Calculated properties

Mn₃TeO₆ in R3̄, no. 148, ε_biax = -0.75% in the (112̄0) plane; GGA-PBEsol (remark: not the ground state); net magnetic moment μ: 1.50 μB per atom
Na2CO3 in C2/m, +1.5% biaxial strain in the (001) plane, other dimensions held; GGA-PBE; frequency of the lowest Γ-point optical mode (negative values denote imaginary frequencies): -83.61 1/cm; average electronic part of the relative permittivity: 2.309; orientationally averaged refractive index in the long-wavelength limit: 1.520 [measured: unstrained Na2CO3 (C2/m): refractive index = 1.535 (powder)]
HfSnSSe₃, atomically thin sheet; GGA-PBEsol; ⟨d_NN⟩: 2.610 Å; distance between the outermost atomic planes: 3.166 Å; lattice parameter a: 3.682 Å; lattice constant b: 6.592 Å; Hf-site bond length averaged over the 6 nearest neighbours: 2.634 Å
PbGe in F4̄3m, no. 216; SevenNet-l3i5 (machine-learned potential); Hill-averaged shear modulus G_H: 3.36 GPa; isotropic Young's modulus in the Voigt–Reuss–Hill (VRH) scheme: 9.76 GPa; C11: 39.19 GPa; C12: 29.58 GPa; C44: 2.64 GPa; Poisson's ratio (Hill): 0.450
Cs₂AuTlI₆ in P4/mmm, no. 123; GGA-PBEsol; mean density of states in a window of roughly ±0.2 eV centred on E_F: 0.257 states/eV per atom
TiPtPd₂Si₄ in Pm, no. 6, uniaxially strained by -3% along [010], zero transverse strain; GGA-PBE; computed VBM–CBM gap: 0.00 eV
Fe3CoPd4Ni4 in Pmm2; EAM (force field); Hill-averaged shear modulus G_H: 49.82 GPa; isotropic Young's modulus in the Voigt–Reuss–Hill (VRH) scheme: 135.1 GPa; Poisson's ratio (Hill): 0.356; aggregate compressional wave velocity V_P: 4.787 km/s; polycrystalline transverse sound velocity: 2.264 km/s; elastic Debye temperature θ_D: 325.7 K
Ta2WSi6 in C222; PET-OMat-S (machine-learned potential); formation energy from the elements: -0.40 eV atom⁻¹